Simulation summary

We ran r²SCAN on YPtCrO6 (P-31c) and found that its Curie temperature is 183 K, its mean-field transition temperature T$_{MF}$ is 222 K, its paramagnetic Curie temperature θ$_{p}$ is 222 K and its magnon band width is 155 meV.

When V(CO$_{3}$)$_{2}$ (P2$_{1}$/c) is calculated with r2SCAN+U, the Curie temperature is 17 K, the mean-field transition temperature T$_{MF}$ is 22 K, the paramagnetic Curie temperature θ$_{p}$ is 22 K, the magnon band width is 18 meV, the spin-wave stiffness is 47 meV Å² and the exchange stiffness is 0.19 pJ/m.